formula & symmetry & system & method & density of states within about 0.2 eV of the Fermi energy [states/eV per atom] \\
\hline
tantalum titanium carbide (Ta₄TiC₅) & Immm & (010) face, 8.8 Å film & r²SCAN & 0.303 \\